Relaxed structures from a DFT study of the etch step (*NH)(*O)SiF2 + HF(g) → (*NH)SiF3 + *OH (HF breaking the Si-O back bond, with a neighbouring group of the surface as the proton's relay; once the site has reacted with 1 HF) on amorphous Si2N2O with 1.7 NH2, 3.4 OH and 3.4 NH per nm²

They can include metastable forms, forms that only their symmetry keeps from distorting, and reference structures, such as a clean host or a free molecule. Many lattices were held, and may come from another functional. Learned potentials proposed many of the starting structures, and made any amorphous part.

A slab (3 F, 25 H, 38 N, 17 O and 35 Si atoms), relaxed in r2SCAN+rVV10 with the first 43 atoms held:
118
Lattice="10.922 0 0 0.0679 10.7905 0 0 0 25" pbc="T T F"
H 0.708 9.594 6
H 10.115 7.177 6.79
N 0.896 10.101 6.853
H 7.608 5.787 6.981
H 4.85 7.588 7.139
H 3.106 3.447 7.18
H 0.412 4.178 7.15
H 6.426 8.573 7.28
H 3.903 5.499 7.486
H 7.761 3.693 7.649
O 9.733 1.228 7.785
H 4.053 0.94 7.923
N 7.094 8.241 7.956
Si 10.594 10.637 7.956
N 2.712 3.195 8.079
Si 4.576 6.609 8.206
Si 7.427 6.565 8.23
Si 10.137 7.73 8.165
N 9.49 9.339 8.226
N 7.232 0.273 8.261
Si 1.631 9.395 8.302
H 3.095 9.39 8.338
N 7.762 3.068 8.436
Si 1.142 3.917 8.402
H 6.286 0.528 8.525
Si 8.35 1.5 8.583
N 0.922 7.84 8.628
Si 3.59 1.934 8.909
Si 7.85 9.495 8.861
N 6.018 6.035 9.082
N 8.939 6.819 9.06
N 0.775 10.541 9.269
N 3.588 7.161 9.469
O 0.424 2.97 9.571
N 1.164 5.246 9.554
Si 1.85 6.815 9.665
O 4.874 2.335 9.835
O 2.588 1.441 10.069
Si 8.107 3.356 10.133
N 8.503 1.684 10.304
N 9.365 4.446 10.44
Si 9.002 6.091 10.548
Si 0.161 4.258 10.594
Si 1.464 0.431 10.614
N 7.666 9.662 10.611
Si 6.163 5.46 10.719
N 6.687 3.828 10.951
Si 3.831 7.194 11.18
Si 7.786 0.536 11.262
Si 5.584 2.545 11.278
O 10.327 6.612 11.305
N 2.103 7.241 11.349
O 2.443 10.005 11.263
N 7.507 6.327 11.359
O 4.793 5.894 11.508
N 0.469 1.026 11.917
N 6.285 1.102 11.962
Si 1.791 8.759 12.074
N 0.127 9.088 12.1
O 4.394 8.368 12.155
O 4.597 3.287 12.281
N 0.383 4.016 12.341
Si 7.96 9.222 12.321
N 8.815 10.73 12.543
Si 10.403 7.624 12.588
Si 10.482 10.603 12.712
Si 0.833 2.43 12.89
Si 7.953 6.431 13.005
N 8.799 7.918 12.977
Si 5.898 0.196 13.44
N 2.437 2.335 13.404
H 4.208 5.499 13.388
N 6.615 9.355 13.396
Si 3.738 3.4 13.627
Si 10.658 5.042 13.73
N 8.899 5.168 13.702
N 0.326 6.703 13.741
N 2.309 8.632 13.719
Si 3.965 9.014 13.66
N 4.272 10.726 13.719
O 3.568 4.99 13.915
N 6.793 6.475 14.245
O 10.883 2.117 14.259
O 10.724 10.436 14.342
Si 3.238 1.18 14.445
O 6.576 0.979 14.72
Si 6.436 8.126 14.682
O 6.783 3.702 14.796
Si 1.403 7.592 14.776
N 4.384 2.439 14.9
Si 7.634 5.081 14.953
N 4.778 8.296 14.969
Si 0.332 0.865 15.243
N 0.317 4.497 15.238
H 2.859 5.856 15.327
Si 6.029 2.377 15.382
N 2.014 0.655 15.516
H 4.25 7.616 15.508
H 10.942 3.612 15.61
H 10.821 8.996 15.608
N 2.407 6.646 15.794
O 0.576 8.392 15.942
H 0.277 5.21 15.955
O 7.415 8.442 15.959
H 7.437 9.364 16.235
H 2.289 10.693 16.168
N 7.997 5.317 16.582
O 10.506 0.994 16.673
H 9.546 1.067 16.663
H 8.348 6.217 16.883
N 6.417 2.296 17.041
H 8.335 4.562 17.16
Si 2.307 6.579 17.466
H 6.087 1.499 17.568
H 6.252 3.136 17.582
F 3.384 5.553 17.994
F 0.911 6.083 18.017
F 2.603 7.963 18.153

A slab (3 F, 25 H, 38 N, 17 O and 35 Si atoms), relaxed in r2SCAN+rVV10 with the first 43 atoms held:
118
Lattice="10.922 0 0 0.0679 10.7905 0 0 0 25" pbc="T T F"
H 0.708 9.594 6
H 10.115 7.177 6.79
N 0.896 10.101 6.853
H 7.609 5.787 6.981
H 4.85 7.588 7.139
H 3.106 3.447 7.18
H 0.412 4.178 7.151
H 6.426 8.573 7.28
H 3.903 5.499 7.486
H 7.761 3.693 7.649
O 9.733 1.228 7.785
H 4.053 0.94 7.923
N 7.094 8.241 7.956
Si 10.594 10.637 7.956
N 2.712 3.195 8.079
Si 4.576 6.609 8.206
Si 7.427 6.565 8.23
Si 10.137 7.73 8.165
N 9.49 9.339 8.226
N 7.232 0.273 8.261
Si 1.631 9.395 8.302
H 3.095 9.39 8.338
N 7.762 3.069 8.437
Si 1.142 3.917 8.402
H 6.286 0.528 8.525
Si 8.35 1.501 8.583
N 0.922 7.84 8.628
Si 3.59 1.934 8.909
Si 7.85 9.495 8.861
N 6.018 6.035 9.082
N 8.939 6.819 9.06
N 0.775 10.541 9.269
N 3.588 7.161 9.469
O 0.424 2.97 9.571
N 1.164 5.246 9.554
Si 1.85 6.815 9.665
O 4.874 2.335 9.835
O 2.588 1.441 10.069
Si 8.107 3.356 10.133
N 8.503 1.684 10.305
N 9.365 4.446 10.44
Si 9.002 6.091 10.548
Si 0.161 4.258 10.594
Si 1.464 0.429 10.613
N 7.661 9.66 10.607
Si 6.159 5.463 10.72
N 6.69 3.83 10.952
Si 3.834 7.162 11.189
Si 7.779 0.535 11.253
Si 5.575 2.565 11.28
O 10.333 6.602 11.303
O 2.448 10.01 11.27
N 7.507 6.329 11.363
N 2.103 7.236 11.351
O 4.788 5.869 11.49
N 0.454 1.021 11.907
N 6.271 1.105 11.944
Si 1.805 8.756 12.075
N 0.14 9.084 12.105
O 4.402 8.344 12.156
O 4.597 3.353 12.285
N 0.394 4.004 12.342
Si 7.967 9.214 12.311
N 8.812 10.726 12.531
Si 10.416 7.618 12.582
Si 10.477 10.597 12.706
Si 0.833 2.409 12.884
Si 7.958 6.436 13.007
N 8.814 7.916 12.97
N 2.453 2.274 13.345
Si 5.904 0.172 13.405
N 6.625 9.338 13.386
Si 3.711 3.37 13.607
Si 10.661 5.037 13.713
N 8.909 5.16 13.686
N 0.339 6.693 13.735
N 2.327 8.617 13.723
Si 3.99 8.981 13.658
N 4.286 10.697 13.692
O 3.372 4.863 14.144
O 10.92 2.121 14.28
N 6.832 6.486 14.279
O 10.716 10.441 14.335
Si 3.245 1.135 14.401
O 6.6 0.98 14.656
Si 6.474 8.144 14.714
O 6.844 3.678 14.784
Si 1.403 7.592 14.771
N 4.396 2.405 14.863
Si 7.665 5.085 14.949
N 4.812 8.32 14.99
N 0.31 4.519 15.232
Si 0.336 0.849 15.257
Si 6.038 2.366 15.289
N 2.032 0.635 15.488
H 0.142 3.606 15.612
H 4.303 7.694 15.599
H 10.812 9.003 15.552
Si 3.259 5.249 15.711
H 0.31 5.237 15.943
N 2.394 6.68 15.85
O 0.556 8.402 15.916
O 7.447 8.464 15.983
H 2.306 10.672 16.136
F 4.733 5.453 16.287
H 7.533 9.376 16.304
N 8.074 5.277 16.588
O 10.554 0.954 16.694
F 2.711 4.119 16.674
H 9.615 0.709 16.818
H 2.205 6.981 16.802
H 8.178 6.242 16.885
N 6.37 2.224 17.009
H 8.827 4.716 16.962
H 7.335 1.123 17.131
F 7.979 0.311 17.178
H 6.71 3.101 17.401
H 5.564 1.942 17.56

A slab (2 F, 24 H, 38 N, 17 O and 35 Si atoms), relaxed in r2SCAN+rVV10 with the first 43 atoms held:
116
Lattice="10.922 0 0 0.0679 10.7905 0 0 0 25" pbc="T T F"
H 0.708 9.594 6
H 10.115 7.177 6.79
N 0.896 10.101 6.853
H 7.609 5.787 6.981
H 4.85 7.588 7.139
H 3.106 3.447 7.18
H 0.412 4.178 7.151
H 6.426 8.573 7.28
H 3.903 5.499 7.486
H 7.761 3.693 7.649
O 9.733 1.228 7.785
H 4.053 0.94 7.923
N 7.094 8.241 7.956
Si 10.594 10.637 7.956
N 2.712 3.195 8.079
Si 4.576 6.609 8.206
Si 7.427 6.565 8.23
Si 10.137 7.73 8.165
N 9.49 9.339 8.226
N 7.232 0.273 8.261
Si 1.631 9.395 8.302
H 3.095 9.39 8.338
N 7.762 3.069 8.437
Si 1.142 3.917 8.402
H 6.286 0.528 8.525
Si 8.35 1.501 8.583
N 0.922 7.84 8.628
Si 3.59 1.934 8.909
Si 7.85 9.495 8.861
N 6.018 6.035 9.082
N 8.939 6.819 9.06
N 0.775 10.541 9.269
N 3.588 7.161 9.469
O 0.424 2.97 9.571
N 1.164 5.246 9.554
Si 1.85 6.815 9.665
O 4.874 2.335 9.835
O 2.588 1.441 10.069
Si 8.107 3.356 10.133
N 8.503 1.684 10.305
N 9.365 4.446 10.44
Si 9.002 6.091 10.548
Si 0.161 4.258 10.594
Si 1.465 0.429 10.612
N 7.656 9.668 10.609
Si 6.159 5.464 10.72
N 6.689 3.831 10.952
Si 3.833 7.164 11.189
Si 7.775 0.544 11.263
Si 5.571 2.57 11.285
O 10.333 6.606 11.3
O 2.447 10.01 11.271
N 7.508 6.331 11.358
N 2.101 7.237 11.351
O 4.79 5.875 11.491
N 0.454 1.023 11.905
N 6.276 1.121 11.976
Si 1.804 8.756 12.075
N 0.138 9.087 12.107
O 4.399 8.348 12.154
O 4.578 3.368 12.265
N 0.399 4.008 12.338
Si 7.962 9.216 12.31
N 8.809 10.728 12.538
Si 10.413 7.621 12.58
Si 10.475 10.601 12.702
Si 0.842 2.414 12.874
Si 7.961 6.432 13.001
N 8.81 7.917 12.968
N 2.456 2.271 13.35
Si 5.907 0.179 13.439
N 6.622 9.338 13.388
Si 3.722 3.366 13.607
Si 10.657 5.037 13.709
N 8.906 5.158 13.682
N 0.335 6.694 13.731
N 2.322 8.616 13.723
Si 3.984 8.98 13.657
N 4.286 10.691 13.705
O 3.368 4.855 14.148
O 10.921 2.132 14.267
N 6.827 6.476 14.261
O 10.715 10.453 14.338
Si 3.254 1.139 14.409
O 6.599 0.942 14.73
Si 6.457 8.121 14.688
N 4.415 2.393 14.843
O 6.813 3.673 14.763
Si 1.401 7.586 14.769
Si 7.644 5.064 14.938
N 4.802 8.303 14.985
Si 0.353 0.867 15.237
N 0.322 4.525 15.227
Si 6.051 2.357 15.353
N 2.034 0.637 15.497
H 10.832 9.025 15.523
H 0.103 3.62 15.604
H 4.293 7.66 15.576
Si 3.236 5.231 15.715
H 0.218 5.238 15.938
N 2.385 6.673 15.851
O 0.55 8.408 15.907
O 7.437 8.47 15.959
H 2.305 10.661 16.131
H 7.492 9.41 16.161
F 4.706 5.439 16.302
N 8.042 5.268 16.562
O 10.535 0.998 16.674
H 9.574 1.06 16.659
F 2.688 4.099 16.675
H 2.189 6.969 16.802
H 8.358 6.168 16.895
N 6.4 2.319 17.025
H 8.327 4.499 17.148
H 6.209 3.18 17.523
H 6.04 1.541 17.562
